Calculated properties

[GGA-PBE] surface of HO–Si–NH–Si(O)–OCH3 dimers subjected to a strain of −2%: ionization energy = 3.51 eV